DFT results

Sc3In2Se6 (C2/m), (010) surface, 17.3 Å film by DFT (LDA) → density of electronic states g(E) within roughly 0.2 eV on either side of the Fermi level 0.330 states/eV per atom
YPdAs (P63mc) by DFT (PBEsol) → mean atomic volume 19.3 Å³ per atom